DFT results

formula  symmetry  method  heat of formation [eV/atom]
YInAl₂N₄  I4̄, No. 82  HSE06  -1.1